Simulation summary

SevenNet-0+D3(BJ) (machine-learned potential) gives a 2D form of HfSnZr2O8 a mixing energy relative to isostructural HfZrO4 and SnZrO4 sheets of 7.258 meV atom⁻¹.